Ruddlesden-Popper Sr5Zr4O13, stress-free, space group Cmc21, the ideal Ruddlesden-Popper cell's axes a ≤ b | DFT (LDA) (remark: not checked against measurements) | mean polar displacement of Zr along a: 0.011 Å | mean polar displacement of Zr along b: 0.011 Å | mean polar displacement of Zr along c: 0.000 Å | ionic polarization from formal charges: 4.0 μC/cm²
h-BN (P63/mmc), C on N's site, net spin 0 μB at charge +1 and 1 μB at charge 0 | HISS (remark: such values missed their lab check) | vertical emission energy if radiative (electron capture at charge +1): 5.72 eV | vertical photoionization energy (hole release from charge +1): 0.53 eV
an extra Ni atom in amorphous Hf2Si2O5N2, charge +1, mean over cells' lowest sites | DFT-r2SCAN (remark: this method missed its lab check; a learned potential made the glass) | distance from Ni to its nearest atom: 2.00 Å
gaseous CrI, name: chromium monoiodide | binary-encounter-Bethe (BEB) theory on G0W0 levels//ωB97X-D3(BJ) (remark: not checked against measurements) | total electron-impact ionization cross section at 10 eV: 0.763 Å² | total electron-impact ionization cross section at 12 eV: 2.27 Å² | total electron-impact ionization cross section at 15 eV: 4.20 Å² | total electron-impact ionization cross section at 20 eV: 6.46 Å² | total electron-impact ionization cross section at 30 eV: 9.03 Å² | total electron-impact ionization cross section at 50 eV: 10.5 Å²
HfO2 (Pca21), Ti on Hf's site, charge +2, spin 1, about C1 symmetry, nucleus: Ti with 7 O at 1.91 to 2.25 Å, part of the defect, 2.25 Å from the atom with the most spin | PBEsol on HSE06 geometries (remark: a lower, rearranged state exists; the electron may be partly the host's own) | net spin on the atom (in its Voronoi cell): -0.040 electrons
amorphous InGaZnO4 with a surface OH density of 6.9 nm⁻², N atom (in C6H17HfN2O; bonded to 2 C and Hf, and to Ga of the surface) of the adsorbed product of the step O-Hf(NEtMe)3* + H2O → O-Hf(NEtMe)2(OH)* + HNEtMe (earlier: Hf(NEtMe)4 binds at O-H and loses NEtMe as HNEtMe), adsorbate coverage of 0.86 per nm² | PBEsol ΔSCF on r2SCAN+rVV10 geometries (remark: its lab check passed, but had no case like this; one small patch, and a learned potential made the glass; the surface is metastable, as it has a lower form; the product may have lower forms) | core-level N 1s binding energy (from the vacuum level of the adsorbate-free surface, calibrated to one measured line): 403.07 eV
monoclinic zirconia (No. 14), pair made of a Ti atom occupying a Zr lattice site and a F interstitial defect, ground-state configuration in each charge state | DD-r2SCAN (remark: not checked against measurements) | relaxation volume (charge -1, Fermi level at the valence band top): -2.7 Å³ | relaxation volume (charge -1, Fermi level at the conduction band bottom): -3.0 Å³ | slope of the formation energy with tensile biaxial strain in the (001) plane (charge -1, Fermi level at the valence band top): 110 meV/% | slope of the formation energy with tensile strain under uniaxial stress along [100] (charge -1, Fermi level at the valence band top): 36 meV/%
cubic RuAl (ruthenium aluminide) (No. 221), free-standing 1.56 nm diameter [111] nanowire, 74 atoms per unit cell, composition Al37Ru37, T = 300 K, transport along the wire axis | PBEsol on rescaled r2SCAN geometries (remark: not checked against measurements; functionals differ widely on its moments) | ratio to the bulk's conductivity (at the same constant relaxation time): 0.114
wurtzite aluminum nitride (No. 186), Ag atom occupying an Al lattice site, charge state +1, 3 unpaired electrons, free-carrier scattering neglected, defect concentration 1 × 10²⁰ cm⁻³, directionally averaged | HSE06 (partly with r2SCAN force constants) + T-matrix and Boltzmann transport (remark: the same calculation in r2SCAN missed its lab check on dopants that give free carriers; the defect's scattering is probably a little low; leaves out scattering by the defect's spin or reorientation; from a small supercell, whose images affect the defect strongly) | lattice thermal conductivity at 200 K: 159 W/(m K) | lattice thermal conductivity at 400 K: 97.6 W/(m K) | lattice thermal conductivity at 600 K: 72.2 W/(m K)
β-Ga2O3 (C2/m), N on O's site next to Zn on Ga's site, charge +3, spin 1/2, on the Ga site with 4 O at a mean 1.84 Å and the O site with 3 Ga at a mean 1.91 Å, about Cs symmetry, nucleus: N with 2 O at 1.36 Å, part of the defect and with the most spin | PBEsol on HSE06 geometries | isotropic ¹⁴N hyperfine coupling a: 23.8 MHz | axial ¹⁴N hyperfine coupling b (A∥ = a + 2b): 35.1 MHz | quadrupole coupling eQVzz/h of ¹⁴N: 4.54 MHz | net spin on the atom (in its Voronoi cell): 0.584 electrons
reaction Al(CH3)3I* + Cu* → Al(CH3)2I* + Cu(CH3)* on Al/Cu-terminated θ-CuAl2(101) | rev-vdW-DF2 (remark: this method puts whole depositions too far uphill; an adsorbate has partly split) | reaction energy (each species adsorbed separately): -0.29 eV
Ca migration along the fcc Rh Σ11 (113)[1-10] symmetric tilt GB | DFT-r2SCAN (remark: this method missed its lab check) | activation energy including any defect formation (along [1-10]): 2.59 eV | activation energy including any defect formation (along [33-2]): 3.10 eV | activation energy in the easiest direction minus the bulk's: -0.57 eV | activation energy in the easiest direction minus the bulk's, plus the segregation energy: -1.23 eV
V at the Σ5 (210)/[001] symmetric tilt GB in body-centred cubic Mo, lowest-energy site, one solute atom per 0.89 nm² | DFT-r2SCAN | shortest V-Mo distance from the solute: 2.45 Å | Bader charge of the V solute: 0.58 e | Hirshfeld magnetic moment of the V solute: 0.00 μB | Voronoi volume of the V solute: 15.0 Å³
a regular Si-O bond near the interface of amorphous Al2O3 on amorphous SiO2, 0.4 Å into the amorphous Al2O3 from interface 1, total charge 0, reaction: Si-O + H2O → Si-OH + H-O | HISS (remark: one path at one site in one model; not checked against measurements) | reverse barrier: 1.94 eV
SiH3Cl* → SiH2Cl* + H* on Si-terminated IrSi(011) (b < a < c) with 7.6 Si nm⁻² preadsorbed, in-plane cell area 1.57 nm² | harmonic transition-state theory on optB88-vdW//rev-vdW-DF2 (remark: the same calculation in rev-vdW-DF2 missed its lab check on clean surfaces' barriers) | log10 of the forward rate constant in s⁻¹ (200 °C): 9.3 | log10 of the forward rate constant in s⁻¹ (300 °C): 9.7 | log10 of the forward rate constant in s⁻¹ (400 °C): 10.0 | log10 of the backward rate constant in s⁻¹ (300 °C, per site at unit coverages): 2.4 | log10 of the reaction probability per collision from the gas (300 °C): -1.7
gas-phase reaction Pt(CH3)2(CO)2 + HBr → Pt(CH3)Br(CO)2 + CH4 | r2SCAN-D4//ωB97X-D3(BJ) (remark: the same calculation in ωB97M-V missed its lab check on activation energies) | activation enthalpy at 298 K (from separated reactants, singlet path): 50.2 kJ/mol
bare (101) surface of anatase TiO2, surface Ti atom (bonded to 5 O, and to Cl of the adsorbate; 0.8 Å below the adsorbate-free surface's top heavy atom) beside intact adsorbed SiMe3Cl, adsorbate coverage of 0.86 per nm² | r2SCAN ΔSCF on r2SCAN+rVV10 geometries (remark: its lab check passed, but had no case like this; its calibration, in a metal, may not carry over; at best metastable, as a reacted form is lower; less sure for a transition metal in a compound) | core-level Ti 2p3/2 binding energy (from the vacuum level of the adsorbate-free surface, calibrated to one measured line): 463.34 eV
TiO2 in the rutile structure with Ti partially replaced by Sc and W (2 and 1, respectively, in 16 formula units), most stable configuration found, fully relaxed cell, monoclinic Cm, parent rutile axes with a ≤ b, monodomain, constant strain, T = 0 K | DFT-PBEsol (remark: the same calculation in r2SCAN+rVV10 missed its lab check; the rutile cell can't hold a distortion that may lower it; functionals disagree on how polar it is; undoped rutile TiO2 comes out much too soft) | lowest principal static permittivity: 150 | middle principal static permittivity: 236 | highest principal static permittivity: 279
thermal ALD of CoAl on Al/Co-terminated CoAl(110) from Co(iPr-dad)2, then Al(C2H5)3, doses: 10 Pa for 2 s then 100 Pa for 10 s, with 5 s purges, iPr-dad: 1,4-diisopropyl-1,4-diazabutadiene | a mean-field microkinetic model on rev-vdW-DF2 (worse than guessing on published processes) (remark: this model missed its lab check; the model has no sink for the precursor's carbon, so any that stays limits growth; no growth of CoAl, with solid C favoured; that may be false, as this functional puts deposition too far uphill; not yet steady) | net Al growth per cycle (200 °C): 0.032 atoms/nm²
gaseous WCl5(AsH3), name: (arsine)pentachlorotungsten | G0W0@ωB97X-D3(BJ)//ωB97X-D3(BJ) (remark: not checked against measurements) | binding energy of occupied level 19 (counted from the highest, with levels of like energy grouped): 25.5 eV
cubic ordered Mg0.125Zn0.875Se (No. 216), Ir atom occupying a Zn lattice site, alloy with ordered site occupancy, 4b crystallographic site with 4 adjacent selenium atoms, 2.47 Å away on average | DD-RSH-CAM (remark: spin-orbit coupling matters here, and is left out; less sure for a partly filled d or f shell) | transition level above valence band (+2/+1): 0.35 eV | transition level below conduction band (+2/+1): 2.85 eV | transition level above valence band (+1/0): 0.81 eV | transition level below conduction band (+1/0): 2.39 eV | transition level above valence band (0/-1): 2.72 eV | transition level below conduction band (0/-1): 0.48 eV
interfacial Sc at coincident Mo(001)/TiN(001), 1 solute per 0.79 nm², 8:9 surface unit cell match, twist angle 45°, TiN strain -0.7% and -0.7% | RPBE (remark: the same calculation in r2SCAN missed its lab check; an idealized interface, with no sites tried inside the TiN) | Rice-Wang change in the work of separation per solute atom (negative if embrittling) (solute on the Mo fracture surface): -0.35 eV
dangling bond of N3≡Ga• type near the GaN(0001)/HfO2 interface, 0.7 Å into the GaN from interface 1, the Ga face, (0001), of GaN against HfO2, total charge 0, reaction: Ga• + NH3 → Ga-NH2 + H | RPBE (remark: one path at one site in one model; the released atom ends up bonded, not free; the products have a lower arrangement; the end differs between HSE06 and r2SCAN; not checked against measurements) | energy of the final state relative to the neutral dangling bond alone and NH3 in the gas: 1.81 eV
extra Rh atom in organosilicate glass (SiCOH) with one methyl group to three Si, for q = +1, averaged over cells with only the lowest-energy site of each counted | DFT-r2SCAN (remark: this method missed its lab check; the glass is a bond-switching model) | distance from Rh to its nearest atom: 2.21 Å